{"formula": "polycrystalline CsCl-type IrAl interconnect line with a 2 nm nonconducting liner", "case": "trench aspect ratio (depth:width) of 2, 295 K, walls fully diffuse, grain size = linewidth", "xc": "PBEsol+SOC + a Boltzmann-Landauer line model", "remark": "not checked against measurements; some of the line model's inputs missed their lab checks; the functionals differ widely on the bulk resistivity; the grain boundaries' resistance may not be converged", "resistance per unit length for a 10 nm wide trench [Ω/μm]": 16200, "resistance per unit length for a 15 nm wide trench [Ω/μm]": 3220, "resistance per unit length for a 20 nm wide trench [Ω/μm]": 1160, "resistance per unit length for a 50 nm wide trench [Ω/μm]": 62.5}